Ir5 Zn1 (P4/mmm); DFT-r2SCAN (remark: metallic, and in good metals electrons carry most of the heat); bulk over shear modulus 1.91; longitudinal sound speed 5.06 km/s; transverse sound speed 2.81 km/s; mean sound speed 3.13 km/s; Debye temperature 385 K; minimum lattice thermal conductivity 1.0 W/(m K)